We ran RPBE on diffusion of the interstitial O along the Σ5 (210)[001] symmetric tilt grain boundary in fluorite NiSi2 (remark: not checked against measurements; some host atoms leave their sites in the lowest form) and found that its segregation energy referenced to the identical defect in bulk NiSi2 (negative values favor segregation) is -1.78 eV.